When the (100) surface of Cs2AgBiCl6 (I4/m) (15.1 Å film) is calculated with GGA-PBEsol, the E$_{vac}$ − E$_{CBM}$ is 4.1 eV. When the (101) face of Li6 S2 Se1 (I4/mmm) (15.8-Å-thick slab) is calculated with MGGAC, the E$_{vac}$ − E$_{CBM}$ is 1.2 eV. When the (110) surface of fergusonite LaNbO4 (C2/c) (4.9 Å film) is calculated with HLE17, the E$_{vac}$ − E$_{CBM}$ is 5.5 eV. We ran HSE on the (11-20) surface of CsBiSTe (R3m) (13.0 Å film) and found that its E$_{vac}$ − E$_{CBM}$ is 2.1 eV. We ran mTASK on the (001) face of ordered Sn$_{0.5}$Ge$_{0.5}$O$_{2}$ (Pmmm) (9.8-Å-thick slab) and found that its E$_{vac}$ − E$_{CBM}$ is 4.4 eV. We ran GGA-PBEsol on the (11-20) surface of RbGeO6I (P312) (7.6 Å film) and found that its E$_{vac}$ − E$_{CBM}$ is 5.6 eV. We ran PBEsol+D3 on the (110) face of Ag1 Cs1 S3 (C2/c) (10.3-Å-thick slab) (remark: doubtful: a label or description may not fit the structure that was computed) and found that its E$_{vac}$ − E$_{CBM}$ is 3.2 eV. When an atomically thin sheet of Br6 Mn2 Pb1 (C2/m) (2L) is calculated with HSE06+D3(BJ), the E$_{vac}$ − E$_{CBM}$ is 3.4 eV. We ran mTASK on the (100) face of Al2 B1 Ga1 N4 (I$\bar{4}$) (4.2-Å-thick slab) and found that its E$_{vac}$ − E$_{CBM}$ is 2.6 eV. We ran r²SCAN on the (11-20) surface of NaIBr2 (P63/mmc) (6.9 Å film) and found that its E$_{vac}$ − E$_{CBM}$ is 4.4 eV. When an atomically thin sheet of calcium diiodide (R$\bar{3}$m) (1L) is calculated with HLE17, the E$_{vac}$ − E$_{CBM}$ is 3.8 eV. We ran TASK on the (110) face of ordered Cs$_{0.8}$K$_{0.2}$Au (P4/mmm) (11.7-Å-thick slab) and found that its E$_{vac}$ − E$_{CBM}$ is 0.8 eV. When the (11$\bar{2}$0) face of As3 Ga5 P1 Sb1 (R3m) (8.1-Å-thick slab) is calculated with GGA-PBEsol, the E$_{vac}$ − E$_{CBM}$ is 4.1 eV. We ran r²SCAN+D3(BJ) on the (001) face of O4 Sb1 Sc1 (P2$_{1}$/c) (13.2-Å-thick slab) and found that its E$_{vac}$ − E$_{CBM}$ is 4.4 eV. When the (110) face of Li2 N5 Ta3 (C2/m) (7.7-Å-thick slab) is calculated with r²SCAN, the E$_{vac}$ − E$_{CBM}$ is 2.8 eV. When an atomically thin sheet of Mn1 Ni2 S6 (C2/m) (2L) is calculated with HISS, the E$_{vac}$ − E$_{CBM}$ is 5.6 eV.